Within GGA-PBEsol, In2AlGaO4 (C2) is found to have a theoretical density of 4.910 g/cm^3, an average nearest-neighbor distance of 1.965 Å, an a-axis length of 7.670 Å, a unit-cell edge length b of 7.581 Å, a c-axis length of 5.159 Å and a conventional-cell β of 118.3 °. Within HSE06 hybrid DFT, ordered YHf0.75Zr0.25Sb (C2/m, monoclinic) is found to have a cell volume per atom of 25.0 Å³ per atom. Within GGA-PBEsol, Hf3O8Si (I-42m, tetragonal) (remark: without LO-TO splitting) is found to have a top zone-centre optical mode of 833 1/cm. ordered ZnS0.25Te0.75 (R3m, rhombohedral) was studied in Stillinger-Weber (force field), where its cell volume per atom equals 26.1 Å³ per atom. ordered Ga0.4Al0.6P0.8As0.2 (Imm2, orthorhombic) (ε_biax = +2.4% in the (010) plane) was studied in r2SCAN meta-GGA, where its a-axis length equals 3.989 Å, its unit-cell edge length b equals 3.850 Å, its c-axis length equals 28.18 Å, its theoretical density equals 3.217 g/cm^3, its average nearest-neighbor distance equals 2.397 Å and its shortest As nearest-neighbour distance equals 2.449 Å. Within GGA-PBEsol, Br2ClInSr (P2_1/m, monoclinic) is found to have a cell volume per atom of 32.4 Å³ per atom. AlInS3 (R3c, rhombohedral) (uniaxially strained by -1.5% along [0001]) was studied in r2SCAN meta-GGA, where its lowest optical-branch frequency at the BZ center (negative for an imaginary mode) equals 89.48 1/cm, its mean κ_lat (T = 300 K) equals 3.857 W m-1 K-1, its phonon thermal conductivity κph in the plane normal to c at 300 K equals 3.520 W m-1 K-1, its κL,c(300 K) equals 4.532 W m-1 K-1 and its κl,avg (300 K, no isotope scattering) equals 3.864 W m-1 K-1. Within GGA-PBEsol, LaSi2Zn2 (P4/mmm, tetragonal) is found to have a lowest optical-branch frequency at the BZ center (negative for an imaginary mode) of 59.37 1/cm, a 300 K lattice-scattering resistivity in the basal plane of 15.04 μΩ cm, a c-axis electron-phonon resistivity at 300 K of 14.15 μΩ cm, a total EPC strength λ of 0.380 and an average distance an electron travels between collisions at 300 K of 11.32 nm.